Calculated properties

Crystal  Space group  System  Functional  Remark  Result
In₂Ga₄PAs₅  Pmm2  uniaxial strain ∥ [001]: -1.2%  SevenNet-l3i5+D3(BJ) (machine-learned potential)  -  strain energy per atom 0.604 meV/atom; σ (uniaxial, tension positive) -0.656 GPa
33R-SiC  -  (0001) plane strained biaxially by +3%  r²SCAN  -  strain energy per atom 33.77 meV/atom; average in-plane normal stress (+ tensile, − compressive) 16.43 GPa
half-Heusler ZrRhBi  -  (001) plane strained biaxially by +2%  r²SCAN  -  strain energy per atom 11.78 meV/atom; average in-plane normal stress (+ tensile, − compressive) 4.220 GPa
Cs2MoF5  P4/mmm  +1.5% biaxial strain in the (001) plane  PET-OMat-S (machine-learned potential)  not the ground state  strain energy per atom 1.095 meV/atom; average in-plane normal stress (+ tensile, − compressive) 0.460 GPa